When missing O atom near the interface of a GeO$_2$ film on Ge(001) (in the amorphous GeO$_2$, 0.4 Å away from interface 1) is calculated with HISS (remark: one site in one model; a metastable level in HSE06; the same calculation in HSE06 missed its lab check), the transition level above valence band of Ge (-1/-2) is 0.70 eV.